DFT results

harmonic transition-state theory on rev-vdW-DF2 gives the reaction Mo(CH2CHCH2)Cp(CO)2* + H* → MoCp(CO)2* + CH3CHCH2* on Mo(321) precovered with 10.8 H per nm² (in-plane cell area 1.67 nm²) (remark: this method missed its lab check on clean surfaces' barriers; an adsorbate's ring lies on the surface, and has nearly left its metal; the barrier may be too low, as DFT didn't follow the whole path; may be too fast, as any rise to the separated fragments isn't counted) a log10 of the forward rate constant in s⁻¹ (200 °C, per site at unit coverages) of 2.8, a log10 of the forward rate constant in s⁻¹ (300 °C, per site at unit coverages) of 4.8 and a log10 of the forward rate constant in s⁻¹ (400 °C, per site at unit coverages) of 6.2.
harmonic transition-state theory on optB88-vdW//rev-vdW-DF2 predicts that the decomposition of surface-bound CO₂ to surface-bound CO and O on Ir(211) already carrying 9.1 O adatoms per nm² (in-plane cell area 1.09 nm²) (remark: the same calculation in rev-vdW-DF2 missed its lab check on clean surfaces' barriers; the layer has a lower arrangement that the search missed; the layer rearranges into a higher form than its reference, and a lower one may exist; the search may have missed a lower arrangement of the layer) has a log10 of the forward rate constant in s⁻¹ (200 °C) of -3.2, a log10 of the forward rate constant in s⁻¹ (300 °C) of -0.9, a log10 of the forward rate constant in s⁻¹ (400 °C) of 0.7 and a log10 of the reaction probability per collision from the gas (300 °C, if the layer doesn't block it) of -12.4.
harmonic transition-state theory on rev-vdW-DF2 predicts that the surface reaction C₂H₅(ads) + O(ads) → CH₃CH(ads) + OH(ads) on Rh(100) (remark: this method missed its lab check on barriers) has a log10 of the forward rate constant in s⁻¹ (200 °C, per site at unit coverages) of 4.6, a log10 of the forward rate constant in s⁻¹ (300 °C, per site at unit coverages) of 5.9, a log10 of the forward rate constant in s⁻¹ (400 °C, per site at unit coverages) of 6.9 and a log10 of the backward rate constant in s⁻¹ (300 °C, per site at unit coverages) of 3.1.